First-principles data

Calculations on Ba2LuZrHO5 [No. 107] with r2SCAN meta-GGA yield a formation energy of -3.1 eV atom⁻¹. With r2SCAN+rVV10, we obtain for Ba24YTh6PaS56 [No. 38] a formation energy of -2.0 eV atom⁻¹. With r2SCAN+U, we obtain for Y2HgMn4Te4O24 [No. 1] a formation energy of -1.8 eV atom⁻¹. Calculations on Ag3TiCl6 [No. 163] with r2SCAN meta-GGA yield a formation energy of -1.1 eV atom⁻¹.